Calculated properties

Compound	System	Functional	Remark	Nuclear quadrupole coupling constant C_Q of ¹⁷O [MHz]	Asymmetry parameter η of the electric field gradient tensor
low-density amorphous InGaZnO₄ (4.75 g/cm³)	O atom (bonded to 1 In and 2 Ga at 1.81 to 2.26 Å), pristine structure from quench run 1	r2SCAN	such values missed their lab check; a learned potential made the glass	5.38	0.53